Calculated properties

- Ga$_3$Au$_4$Sr$_2$Sb in P$\bar{4}$m2, no. 115: r2SCAN average Sr Bader charge 1.46 e, average Au Bader charge -0.99 e, average Ga Bader charge 0.34 e, average Sb Bader charge 0.00 e
- Ga$_5$Zn$_2$ in R$\bar{3}$m, no. 166: r2SCAN average Zn Bader charge -0.08 e, average Ga Bader charge 0.03 e
- PuCs$_2$I$_4$Br$_2$ in C2/m, no. 12: r²SCAN+U average Cs Bader charge 0.86 e, average Pu Bader charge 1.95 e, average I Bader charge -0.59 e, average Br Bader charge -0.64 e
- HfAg$_2$F$_6$ in P2$_1$/c, no. 14: r2SCAN average Ag Bader charge 0.82 e, average Hf Bader charge 2.90 e, average F Bader charge -0.76 e
- MgNb2Co2 in P4/mbm: r2SCAN average Mg Bader charge 1.51 e, average Nb Bader charge 0.62 e, average Co Bader charge -1.38 e
- PtNi$_3$CaB in P6/mmm, no. 191: r2SCAN average Ca Bader charge 1.37 e, average Ni Bader charge -0.10 e, average Pt Bader charge -0.80 e, average B Bader charge -0.28 e
- IrMoVSi in F$\bar{4}$3m, no. 216: r2SCAN average V Bader charge 1.13 e, average Mo Bader charge 0.04 e, average Ir Bader charge -1.49 e, average Si Bader charge 0.31 e
- GaAu$_2$MgLa in I$\bar{4}$m2, no. 119: r2SCAN average La Bader charge 1.66 e, average Mg Bader charge 1.55 e, average Au Bader charge -1.61 e, average Ga Bader charge 0.02 e
- Pb3Se2S in Immm: r²SCAN+rVV10 average Pb Bader charge 0.98 e, average Se Bader charge -0.95 e, average S Bader charge -1.05 e
- AgRuP$_2$O$_8$ in C2/m, no. 12: r2SCAN average Ag Bader charge 0.99 e, average Ru Bader charge 2.16 e, average P Bader charge 3.87 e, average O Bader charge -1.36 e
- Au$_6$CaGe$_2$ in P4/mmm, no. 123: r2SCAN average Ca Bader charge 1.48 e, average Au Bader charge -0.30 e, average Ge Bader charge 0.14 e
- Pt$_3$Rh$_3$Sc$_2$ in Pmmm, no. 47: r2SCAN average Sc Bader charge 1.66 e, average Rh Bader charge -0.36 e, average Pt Bader charge -0.75 e
- WIn$_2$O$_6$ in P4$_2$/mnm, no. 136: r2SCAN average In Bader charge 2.05 e, average W Bader charge 3.21 e, average O Bader charge -1.22 e
- PaInTl$_2$S$_4$ in P2/m, no. 10: r²SCAN+rVV10 average Tl Bader charge 0.61 e, average In Bader charge 0.73 e, average Pa Bader charge 2.26 e, average S Bader charge -1.05 e
- In$_2$Ag$_2$Mg in P$\bar{3}$m1, no. 164: r2SCAN average Mg Bader charge 1.54 e, average Ag Bader charge -0.90 e, average In Bader charge 0.12 e
- La2Bi in I4/mmm: r²SCAN+rVV10 average La Bader charge 0.88 e, average Bi Bader charge -1.77 e
- Y2IrPtGa4 in Amm2: r2SCAN average Y Bader charge 1.73 e, average Ir Bader charge -1.71 e, average Pt Bader charge -1.67 e, average Ga Bader charge -0.02 e
- IrNi$_5$Co$_2$ in Immm, no. 71: r2SCAN average Co Bader charge 0.22 e, average Ni Bader charge 0.02 e, average Ir Bader charge -0.52 e
- C6H5ClN2O2 in P-1: r²SCAN+rVV10 average C Bader charge 0.18 e, average H Bader charge 0.26 e, average O Bader charge -0.54 e, average N Bader charge -0.51 e, average Cl Bader charge -0.22 e
- Sc$_6$Ge$_2$PTe$_3$ in C2/m, no. 12: r2SCAN average Sc Bader charge 1.62 e, average Ge Bader charge -1.94 e, average P Bader charge -1.89 e, average Te Bader charge -1.31 e
- MgAsS3 in C2/m: r²SCAN+rVV10 average Mg Bader charge 1.69 e, average As Bader charge 0.94 e, average S Bader charge -0.88 e
- Sr2Cu4InSn3 in P-4m2: r2SCAN average Sr Bader charge 1.39 e, average Cu Bader charge -0.43 e, average In Bader charge -0.01 e, average Sn Bader charge -0.34 e
- Y$_2$OSe$_2$ in Ibam, no. 72: r2SCAN average Y Bader charge 2.07 e, average O Bader charge -1.44 e, average Se Bader charge -1.35 e
- V$_2$CuTe$_2$O$_{10}$ in P$\bar{1}$, no. 2: r²SCAN+U average Cu Bader charge 1.34 e, average V Bader charge 2.34 e, average Te Bader charge 2.48 e, average O Bader charge -1.10 e